Crystal, Functional, Remark, Separation work [J m⁻²], Work of adhesion (capped at twice the metal surface energy) [J m⁻²], Contact angle (CA) [deg]
Co(0001) on WO3(010) (monoclinic tungsten trioxide structure), r2SCAN+rVV10, this method failed a lab check: a work of adhesion's change between two substrates, 1.00, 1.00, 127